DFT results

At the r2SCAN meta-GGA level, the (10-11) surface plane of lithium cobalt germanide (LiCo6Ge6) (P6/mmm) (3.7 Å film) shows a γ_surf of 1.54 J/m2.
According to DFT (PBEsol), a neutral Te vacancy (site 2 of 2) in Rh2Te (P31m) (27-atom cell) has an average DOS within approximately ±0.4 eV of the Fermi level of 0.868 states/eV per atom.